Calculated properties

Within HSE06, cubic CsRbZnSe [F-43m, cubic] is found to have a theoretical band gap of 2.38 eV.
Within PBE0+SOC, tetragonal SrWS4 [I41/a, tetragonal] is found to have an elastic constant C33 of 37.52 GPa, an elastic constant C44 of 9.28 GPa, a Poisson's ratio (Hill average) of 0.358, a longitudinal speed of sound in a polycrystal of 3.346 km/s, a transverse speed of sound in a polycrystal of 1.573 km/s and an elastic Debye temperature of 176.7 K.
Within optB88-vdW, trigonal SnHg5Se5Te [P3m1, trigonal] (remark: doubtful: it includes the strain energy of another functional's geometry) is found to have a formation energy of -0.12 eV per atom.
Within r2SCAN+rVV10, cubic Ti6Sn2O [Fm-3m, cubic] is found to have a formation energy of -0.91 eV per atom.
Within PET-OMAD-S (machine-learned potential), trigonal In4P2AsSb [P3m1, trigonal] (-2% (0001) biaxial strain) is found to have a volume of 27.5 Å³ per atom.
tetragonal BaFeCoP2 [I-4m2, tetragonal] was studied in HSE06, where its volume equals 17.3 Å³ per atom.
monoclinic Au2ZnSiS2Se2 [C2, monoclinic] was studied in HSE06 (remark: without LO-TO splitting), where its highest zone-center phonon frequency equals 468 cm⁻¹.
rhombohedral Pb6CdSTe6 [R3m, rhombohedral] was studied in PBEsol, where its hole mass (harmonic mean over directions) equals 0.171 m_e, its shear modulus (Hill average) equals 21.43 GPa, its Young's modulus (Hill average) equals 55.98 GPa, its elastic constant C11 equals 75.27 GPa and its elastic constant C12 equals 32.30 GPa.
Within PET-OMAD-S (machine-learned potential), monoclinic VMoSi4 [C2/m, monoclinic] (remark: without LO-TO splitting) is found to have a highest zone-center phonon frequency of 420 cm⁻¹.
trigonal MgLaAgP2 [P3m1, trigonal] was studied in LDA, where its lowest optical phonon at the zone centre (negative if imaginary) equals 95.89 cm⁻¹.
Within MACE-MPA-0 (machine-learned potential), ScZnRhO4 [Imma] is found to have a lowest optical phonon at the zone centre (negative if imaginary) of 103.9 cm⁻¹.
Within DD-r2SCANH, rhombohedral MgCN2 [R-3m, rhombohedral] is found to have a theoretical smallest direct gap of 7.270 eV.